First-principles data

According to DFT-PBEsol, Ba4FeNiO8 in Pc has a density of states within about 0.4 eV of the Fermi energy of 0.382 states/eV per atom, a spin polarization around the Fermi energy of 35.69 % and a maximum atom-resolved spin moment of 2.765 μB.
At the MACE-MPA-0 (machine-learned potential) level, CoNiIn2 in P4/mmm (-0.8% biaxial strain in the (001) plane) (remark: without LO-TO splitting) shows a highest-frequency Γ mode without LO–TO splitting of 173 cm^-1.